Simulation summary

BEEF-vdW on rev-vdW-DF2 geometries run on bare Mo(110), ordered monolayer of the carboxylic acid C5H10O2 (R-COOH → RCOO* + ½ H2, R = butyl), 3.58 molecules per nm², 1 per cell (remark: this kind of calculation missed its lab check; such changes were mostly too negative; a carboxylate has bent over, and binds through its carbon too) finished: ΔΦ = -0.76 eV
rev-vdW-DF2 run on bare monoclinic HfO2(001), ordered monolayer of the amine C4H11N (R-NH2 → RNH2*, R = butyl), 3.79 molecules per nm², 1 per cell (remark: this kind of calculation missed its lab check; such changes were mostly too negative) finished: work function shift ΔΦ on coating (vacuum-level step, excluding band bending) = -2.51 eV
rev-vdW-DF2 run on clean Cu(111) single-crystal surface, ordered monolayer of the thiol C4H10S (R-SH → RS* + ½ H2, R = butyl), 1-molecule cell, 3.64 molecules/nm² (remark: this kind of calculation missed its lab check; without the metal adatoms that real thiolates bind; such changes were mostly too negative) finished: ΔΦ = -1.01 eV